Simulation summary

At the PBE level, a neutral oxygen monovacancy (site 5 of 5) in Y2GeSiO7 in Cm (33-atom cell, chemical potentials of the pure elements) shows a formation enthalpy of 5.9 eV. According to PET-OMAD-S (machine-learned potential), a neutral S vacancy in Pb2SSe in P4/nmm (32-atom cell, from the pure elements) (remark: doubtful: it includes the strain energy of another functional's geometry) has a formation enthalpy of 2.3 eV. According to PET-OMat-S (machine-learned potential), a neutral Sn vacancy (site 3 of 3) in Sn3SiGe4 in Cm (32-atom cell, from the pure elements) has a formation enthalpy of 1.6 eV. At the PBEsol+D3(BJ) level, a neutral Sb-on-Se antisite (next to 3 Sb) in BiSb3Se3Te3 in Cm (30-atom cell, from the pure elements) (remark: doubtful: it includes the strain energy of another functional's geometry) shows a formation enthalpy of 0.9 eV. According to PBE, neutral interstitial hydrogen in GaAl5N6 in Cm (36-atom cell, chemical potentials of the pure elements) has a formation enthalpy of 3.2 eV. According to LDA, a neutral indium monovacancy in Ni3InBi in P-6m2 (30-atom cell, chemical potentials of the pure elements) (remark: doubtful: it includes the strain energy of another functional's geometry) has a formation enthalpy of 3.2 eV. According to PBE, a neutral arsenic monovacancy (site 2 of 7) in Ga5Al2As7 in Cm (42-atom cell, chemical potentials of the pure elements) (remark: doubtful: it includes the strain energy of another functional's geometry) has a formation enthalpy of 2.7 eV. At the LDA level, a neutral H vacancy (site 2 of 2) in H4CdZnO4 in P2/m (30-atom cell, from the pure elements) (remark: doubtful: it includes the strain energy of another functional's geometry) shows a formation enthalpy of 2.7 eV. According to AM05, a neutral H interstitial in Hf3ZrO8 in I-42m (24-atom cell, from the pure elements) (remark: doubtful: it includes the strain energy of another functional's geometry) has a formation enthalpy of 2.7 eV. At the rVV10 level, a neutral iron monovacancy in MnFePd6 in Fm-3m (32-atom cell, chemical potentials of the pure elements) shows a formation enthalpy of 1.5 eV. According to LDA, a neutral N interstitial in CoNiSi4 in Pmmn (24-atom cell, from the pure elements) (remark: doubtful: it includes the strain energy of another functional's geometry) has a formation enthalpy of 1.0 eV. At the rev-vdW-DF2 level, a neutral W vacancy (next to 3 Se and 3 Te) in W2SeTe3 in P3m1 (24-atom cell, from the pure elements) shows a formation enthalpy of 3.0 eV. According to PBE+D3(BJ), a neutral Cu interstitial in W3MoS5Se3 in P3m1 (36-atom cell, from the pure elements) (remark: doubtful) has a formation enthalpy of 1.2 eV. At the rSCAN level, a neutral silicon monovacancy (site 1 of 9) in GeSi9 in R3m (30-atom supercell, Si-rich conditions) (remark: doubtful: it includes the strain energy of another functional's geometry) shows a formation enthalpy of 4.0 eV. According to PBEsol, neutral interstitial oxygen in Mg2InGa3O8 in R-3m (28-atom cell, chemical potentials of the pure elements) has a formation enthalpy of 1.8 eV. At the PBEsol level, a neutral F vacancy (site 2 of 5) in Sr3CaHF7 in Amm2 (24-atom cell, from the pure elements) shows a formation enthalpy of 6.6 eV. According to PBEsol, neutral lead on the tin site in PbSnO3 in R3c (30-atom cell, chemical potentials of the pure elements) has a formation enthalpy of 2.7 eV. At the PBE level, a neutral chromium monovacancy in HfZrCrN3 in P3m1 (24-atom cell, chemical potentials of the pure elements) shows a formation enthalpy of 0.4 eV. According to PET-OMat-S (machine-learned potential), neutral zinc on the selenium site in wurtzite ZnSe in P63mc (36-atom supercell, Zn-rich conditions) has a formation enthalpy of 2.6 eV. At the SevenNet-0 (machine-learned potential) level, a neutral tin monovacancy in tetragonal BaSnF4 (24-atom cell, chemical potentials of the pure elements) (remark: doubtful: it includes the strain energy of another functional's geometry) shows a formation enthalpy of 1.7 eV. At the LDA level, a neutral antimony monovacancy in SbAs in R3m (32-atom supercell, As-rich conditions) shows a formation enthalpy of 1.7 eV. According to PBEsol, a neutral tellurium monovacancy (next to 6 Ga) in a sheet of GeGa2Te4 (28-atom cell, chemical potentials of the pure elements) has a formation enthalpy of 1.0 eV. At the PBEsol level, neutral titanium on the bromine site in TiBrCl in P4/nmm (24-atom cell, chemical potentials of the pure elements) (remark: doubtful: it includes the strain energy of another functional's geometry) shows a formation enthalpy of 4.5 eV. At the PET-OMAD-S (machine-learned potential) level, a neutral Al vacancy (site 2 of 3) in ZrAl3 in C2/m (32-atom cell, Al-rich) shows a formation enthalpy of 2.1 eV.